1. a free-standing (101) film of 8 cation layers cut from polar orthorhombic (Pca21) HfO2, polar axis c, with 1 HF taken up on each face per 36 Å² cell: r2SCAN+rVV10 (remark: not checked against measurements; sensitive to the arrangement of H; the k-mesh can miss a band edge) depth of the bulk conduction band minimum below the vacuum level of the positive polar face 1.69 eV, Eea relative to the bulk conduction-band edge (negatively polarised face) 4.30 eV
2. interstitial H2 molecule in a-InGaZnO of composition In:Ga:Zn = 1:1:4, EF = E_CBM, with respect to H2(g): HSE (remark: a learned potential made the glass; not checked against measurements) standard deviation of the formation energy of intact H2 over void-adjacent sites in charge state 0 0.13 eV
3. ZrO2 in the tetragonal P42/nmc structure with Fe replacing 12.5% of the cations, charge-balanced by vacancies on 3.12% of the O sites, relaxed lattice parameters and positions (zero stress), one Zr28Fe4O62 SQS, no configurational averaging: r²SCAN (remark: not checked against measurements; the tetragonal cell is distorted, and is tetragonal only on average) mean high-frequency relative permittivity 5.19
4. O vacancy near the o-Hf0.5Zr0.5O2(100)/a-SiO2 interface, 1.8 Å into the amorphous SiO2 from interface 1, total charge 0, reaction: Si-Si + a free H atom → Si• + H-Si, or a bridge of H: LC-ωPBE (remark: one path at one site in one model; an end point may not be fully relaxed; may include a change elsewhere in the stack; the path dips below its end; not checked against measurements) Ea,rev 0.41 eV, energy of the final state relative to the initial state -0.35 eV
5. H/Ru(0001) (θ = 1 ML, fcc hollows), reaction HfCp(NMe2)3 → Hf(NMe2)3* + C5H5* (HfCp(NMe2)3 = (cyclopentadienyl)tris(dimethylamido)hafnium), supercell area of 1.01 nm²: rev-vdW-DF2//r2SCAN+rVV10 (remark: r2SCAN+rVV10 missed its lab check on barriers; crowded by its periodic images) transition-state level, with the zero of energy at the separated reactants 1.01 eV
6. gas-phase dissociative ionization e⁻ + WO2Me2 → W(O)Me2⁺ + O + 2 e⁻: PBE0-D3(BJ)//ωB97X-D3(BJ) (remark: not checked against measurements) thermodynamic energy threshold E_thr at 0 K 14.84 eV
7. Si(001)-supported HfO2/SiO2 containing Al dopants, Si atom (bonded to 4 Si at 2.35 to 2.36 Å; 7.2 Å into the Si from the Si/SiO2 interface at the channel's lower face) in a stack: r2SCAN ΔSCF on HSE06 geometries (remark: atoms' shifts narrowly missed their lab check; one small model of the interface; the frozen core made Si's shifts 12% too large in test molecules) silicon 2p binding energy minus its average over the interior of the Si layer 0.00 eV
8. gas-phase reaction HfCl(NH2)3 → Hf(NH2)3 + Cl: a collision-limit estimate on r2SCAN-D4//PBE0-D3(BJ) (remark: not checked against measurements) log10 of the upper limit to the high-pressure-limit rate constant (s⁻¹) at 200 °C -41.3, log10 of the upper limit to the high-pressure-limit rate constant (s⁻¹) at 300 °C -31.2, log10 of the upper limit to the high-pressure-limit rate constant (s⁻¹) at 400 °C -24.1
9. wurtzite-type AlN with neodymium substituted on 16.7% of the cation sites, relaxed lattice parameters and positions (zero stress), one Al40Nd8N48 SQS, no configurational averaging: HSE (remark: the same calculation in r2SCAN+rVV10 missed its lab check) kt^2 5.4 %
10. amorphous In-Ga-Zn oxide (In:Ga:Zn = 1:3:6), O atom (of those within 4 Å) whose 1s level changes most at interstitial H (charge -1): r2SCAN ΔSCF (remark: not checked against measurements; a learned potential made the glass; without the cell's charged background, about 0.2 eV higher per unit of positive charge; some sites include a lasting rearrangement of the glass; most sites probably have a lower form) O 1s ⟨ΔEb⟩ over 16 sites (zero at the mean O binding energy of the film without defects) -0.19 eV, O 1s core-level binding energy shift relative to the O average in the defect-free film (minimum over 16 sites) -0.89 eV, O 1s chemical shift with respect to the average O 1s binding energy in the defect-free film, highest of 16 sites 0.77 eV, O 1s core-level binding energy shift relative to the O average in the defect-free film, averaged over the 3 sites bonded to 2 Ga and 1 Zn 0.06 eV, O 1s core-level binding energy shift relative to the O average in the defect-free film, averaged over the 5 sites bonded to 1 Ga and 2 Zn -0.45 eV, O 1s core-level binding energy shift relative to the O average in the defect-free film, averaged over the 3 sites bonded to 1 Ga and 3 Zn 0.15 eV
11. O2 on the Al-terminated (100) surface of RuAl precovered with 16.7 O/nm², A = 1.07 nm²: r2SCAN+rVV10//rev-vdW-DF2 (remark: the same calculation in rev-vdW-DF2 missed its lab check on clean surfaces; the surface itself rearranges; the layer rearranges into a lower form than its reference; it may split as it lands; the layer has a lower arrangement that the search missed) surface binding energy of the adsorbate, Eb (negative if bound) -2.96 eV, E_ads − E_ads(clean surface), positive if weaker 0.23 eV
12. AlMe3 adsorbed on Si(100)-(2×1), with one OH and one H on each dimer, and every OH on the same side of the row, molecular adsorption, coverage 0.85 nm⁻²: RPBE-D3//r2SCAN+rVV10 (remark: not checked against measurements; counts from the monomer, though the vapour can be largely dimers; at best metastable, as a reacted form is lower in r2SCAN+rVV10) adsorption energy, negative when adsorption is favourable -1.03 eV